Calculations on CuScCl4 in C2/c, monoclinic with r2SCAN+rVV10 yield a formation energy of -1.83 eV/atom.
Calculations on Rb2(C6HO4Cl2)2(C6H2O4Cl2)·6H2O in P-1 with r2SCAN+rVV10 shifted to the HSE06 gap yield a refractive index at long wavelengths of 1.97, an electronic permittivity of 3.90, a refractive index at 589 nm of 2.51, a birefringence at long wavelengths of 0.236, a birefringence at 589 nm of 0.656 and an onset of direct absorption at 1 per μm of 2.03 eV.
Calculations on Cs2Pd4U6S17 in P4/mnc, tetragonal with DFT (r2SCAN) yield an electron mass (in the ab plane) of 3.3 m_e and an electron mass (along c) of 4.2 m_e.
Calculations on AlVO3 in P1, triclinic with r2SCAN+U yield an elastic constant (C11) of 313 GPa, an elastic constant (C12) of 88.2 GPa, an elastic constant (C13) of 112 GPa, an elastic constant (C22) of 310 GPa, an elastic constant (C23) of 111 GPa and an elastic constant (C33) of 262 GPa.